Computed values

At the DFT (r2SCAN) level, Mn4Co3Fe [P4/mmm] (remark: doubtful; without LO-TO splitting) shows a highest phonon wavenumber at q = 0 (without LO–TO splitting) of 313 cm-1.

At the DFT (LDA) level, FeCoIn [I4mm] (remark: without LO-TO splitting) shows a highest phonon wavenumber at q = 0 (without LO–TO splitting) of 262 cm-1.

At the SevenNet-l3i5 (machine-learned potential) level, PtCd7 [Fm-3m] (remark: without LO-TO splitting) shows a highest phonon wavenumber at q = 0 (without LO–TO splitting) of 159 cm-1.

According to DFT (LDA), RbZnP [P-6m2] (remark: without LO-TO splitting) has a highest phonon wavenumber at q = 0 (without LO–TO splitting) of 334 cm-1.

At the r2SCAN+D3(BJ) level, C28H20N2O2S2 [P21/c] (at 1.5 GPa) (remark: without LO-TO splitting) shows a highest phonon wavenumber at q = 0 (without LO–TO splitting) of 3259 cm-1.

According to WC, NaAgMnH6 [F-43m] (remark: without LO-TO splitting) has a highest phonon wavenumber at q = 0 (without LO–TO splitting) of 1721 cm-1.

According to MACE-MPA-0 (machine-learned potential), Co2PtAl3 [Cmmm] (remark: doubtful: it relaxed to a cell whose proportions differ from the given one's by over 8%; without LO-TO splitting) has a highest phonon wavenumber at q = 0 (without LO–TO splitting) of 342 cm-1.

At the PET-OMat-S (machine-learned potential) level, V2Al [I4/mmm] (remark: without LO-TO splitting) shows a highest phonon wavenumber at q = 0 (without LO–TO splitting) of 343 cm-1.

At the PET-OMat-S+D3(BJ) (machine-learned potential) level, C5H5BrClN [Pca21] (at 2 GPa) (remark: doubtful: it relaxed to a cell whose proportions differ from the given one's by over 8%; without LO-TO splitting) shows a highest phonon wavenumber at q = 0 (without LO–TO splitting) of 3183 cm-1.

According to DFT-PBEsol, Zr3Co8In [P3m1] (spins ferromagnetic) (remark: without LO-TO splitting) has a highest phonon wavenumber at q = 0 (without LO–TO splitting) of 313 cm-1.

According to PET-OMat-S (machine-learned potential), CoNi2In [P4/mmm] (remark: without LO-TO splitting) has a highest phonon wavenumber at q = 0 (without LO–TO splitting) of 234 cm-1.

At the MACE-MPA-0 (machine-learned potential) level, Mo4Ag3 [Fmmm] (remark: without LO-TO splitting) shows a highest phonon wavenumber at q = 0 (without LO–TO splitting) of 164 cm-1.

According to PET-OMAD-S+D3(BJ) (machine-learned potential), C6H16Al2Cl4N2 [P-1] (at 0.5 GPa) (remark: without LO-TO splitting) has a highest phonon wavenumber at q = 0 (without LO–TO splitting) of 3051 cm-1.

According to DFT-PBEsol, MoFe2Pt [I-4m2] (remark: without LO-TO splitting) has a highest phonon wavenumber at q = 0 (without LO–TO splitting) of 244 cm-1.

At the DFT-PBEsol level, VMnCoPd [Pmmm] (remark: doubtful; without LO-TO splitting) shows a highest phonon wavenumber at q = 0 (without LO–TO splitting) of 278 cm-1.

According to DFT-PBEsol, YPd2In3 [P6/mmm] (remark: without LO-TO splitting) has a highest phonon wavenumber at q = 0 (without LO–TO splitting) of 249 cm-1.

At the PET-OMat-S (machine-learned potential) level, In4Ga3P5As2 [R3m] (remark: without LO-TO splitting) shows a highest phonon wavenumber at q = 0 (without LO–TO splitting) of 232 cm-1.

According to PET-MAD-S 1.6+D3(BJ) (machine-learned potential), SiCl2F3I [Cmce] (remark: without LO-TO splitting) has a highest phonon wavenumber at q = 0 (without LO–TO splitting) of 1015 cm-1.

According to rev-vdW-DF2, Ba2TlPCl2 [P-6m2] (-2.25% uniaxial strain along [1-100], other dimensions held) (remark: without LO-TO splitting) has a highest phonon wavenumber at q = 0 (without LO–TO splitting) of 252 cm-1.

According to PET-MAD-S 1.6 (machine-learned potential), TiAu4 [Pnma] (remark: without LO-TO splitting) has a highest phonon wavenumber at q = 0 (without LO–TO splitting) of 202 cm-1.

At the DFT-PBEsol level, CaMg5As4 [P-3m1] (remark: without LO-TO splitting) shows a highest phonon wavenumber at q = 0 (without LO–TO splitting) of 282 cm-1.

According to Stillinger-Weber (force field), HgZnSeTe [P3m1] (remark: without LO-TO splitting) has a highest phonon wavenumber at q = 0 (without LO–TO splitting) of 302 cm-1.

According to DFT-PBEsol, Ag4Bi [C2/m] (remark: without LO-TO splitting) has a highest phonon wavenumber at q = 0 (without LO–TO splitting) of 133 cm-1.

At the WC level, InCuAl2O4 [P-6m2] (remark: without LO-TO splitting) shows a highest phonon wavenumber at q = 0 (without LO–TO splitting) of 793 cm-1.

At the HSE06+D3 level, TeF6 [Im-3m] (at 6 GPa) (remark: without LO-TO splitting) shows a highest phonon wavenumber at q = 0 (without LO–TO splitting) of 762 cm-1.

According to SevenNet-l3i5 (machine-learned potential), CoAl2TeO8 [Cmmm] (remark: without LO-TO splitting) has a highest phonon wavenumber at q = 0 (without LO–TO splitting) of 751 cm-1.

At the PET-OMat-S (machine-learned potential) level, SrMnInP [P4/nmm] (remark: without LO-TO splitting) shows a highest phonon wavenumber at q = 0 (without LO–TO splitting) of 346 cm-1.

At the PET-OMat-S (machine-learned potential) level, Sr2Pd3Sb4 [P-4m2] (remark: without LO-TO splitting) shows a highest phonon wavenumber at q = 0 (without LO–TO splitting) of 187 cm-1.

At the PET-MAD-S 1.6+D3(BJ) (machine-learned potential) level, C6H22Br4N2Sn [P-1] (at 4 GPa) (remark: without LO-TO splitting) shows a highest phonon wavenumber at q = 0 (without LO–TO splitting) of 3290 cm-1.

According to DFT-PBEsol, Ru3MoN2 [P3m1] (remark: without LO-TO splitting) has a highest phonon wavenumber at q = 0 (without LO–TO splitting) of 505 cm-1.

At the Stillinger-Weber (force field) level, ZnHgSSe [P3m1] (-4.5% biaxial strain in the (10-10) plane) (remark: without LO-TO splitting) shows a highest phonon wavenumber at q = 0 (without LO–TO splitting) of 426 cm-1.

At the MACE-MPA-0 (machine-learned potential) level, TaWMo4CoIr [Pmm2] (remark: without LO-TO splitting) shows a highest phonon wavenumber at q = 0 (without LO–TO splitting) of 198 cm-1.